{"formula": "Ta2N", "sg": "P-31m", "case": "C trapped at a vacancy of Ta", "xc": "PBEsol on rescaled r²SCAN geometries", "remark": "not checked against measurements; the lowest interstitial has a host atom off its site, which may take a high barrier to reach; in the undisturbed crystal it would dissolve less, bind to vacancies more strongly and perhaps move faster", "log10 of the vacancies per host atom needed to trap half of the C (100 °C)": -1.9, "log10 of the vacancies per host atom needed to trap half of the C (400 °C)": -1.1, "log10 of the vacancies per host atom needed to trap half of the C (800 °C)": -0.7}